First-principles data

According to r2SCAN+rVV10, the Ta-on-W substitutional defect in unsupported monolayer 2H-WS2 subjected to 2% equibiaxial compression has a thermodynamically stable charge state with the Fermi level at mid-gap of -1 e.
According to ωB97M-V//ωB97X-D3(BJ), the reactant complex of the gas-phase protolysis TaH3Cp2 + HCl → TaH2Cp2Cl + H2 (2S+1 = 1) (remark: not checked against measurements) has a ΔH_298 with respect to the isolated reactants of -28.1 kJ mol⁻¹.